CuGa3As2Se2 (space group P-4m2) | HSE06 | E_form -0.54 eV per atom
Sn3Se4 (space group P21/c) | rVV10 | E_form -0.32 eV per atom
monoclinic Ca2BiSbO6 (space group C2/m) | LAK | E_form -2.31 eV per atom
tetragonal LaFe2C2 (space group I4/mmm) | optPBE-vdW | E_form -0.30 eV per atom